Calculated properties

At the r²SCAN molecular dynamics level, the recoil ejection of HfF5 from the surface of rearranged form of amorphous HfO2 with F, then modified (O replaced by 2 F: 5.0 per nm²) (outward normal recoil on the HfF5 moiety as a whole, bridging ligands shared with neighbours included, surface coordination 2 Hf-F/4 F-Hf, Hf 1.82 Å down from the highest atom, 1.19 nm² surface cell, 0 K) (remark: not checked against measurements; may be off, as the trajectory didn't conserve energy well; a learned potential made the glass) shows an estimated kinetic energy of outward center-of-mass motion of escaped HfF4 for a recoil of 7.741 eV of 0.11 eV.